Q: What does r2SCAN give for Ga on In's site in bixbyite In2O3 (Ia-3) (in its lowest form at each charge) (remark: not checked against measurements)?
A: The algebraically smallest eigenvalue of Pij, the elastic dipole tensor, in the 0 charge state (positive if the crystal expands) is -9.6 eV, the middle principal value of the elastic dipole tensor Pij at q = 0 (positive = expands the crystal) is -9.6 eV and the elastic dipole tensor, max. principal value (q = 0, > 0 for expansion) is -7.8 eV.

Task: estimate the r²SCAN+rVV10 result for the band of the symmetric N-H stretch of weakly hydrogen-bonded NH2 bonded to Si (one mode per cell) at the reacting site before the step N-H* + B2H6 → N-B2H5* + H2 on β-Si3N4(0001) surface terminated with 6.0 NH2 and 6.0 NH per nm² (A_cell = 1.5 nm²) (remark: not checked against measurements).
Answer: absolute IR intensity A per cell (E-field perpendicular to the surface) 0.0 km/mol